| Formula | Symmetry | Functional | Average Sc-site bond length (7 nearest neighbors) [Å] |
|---|---|---|---|
| Sc6SiC2I6 | C2/m | r2SCAN+D3(BJ) | 2.788 |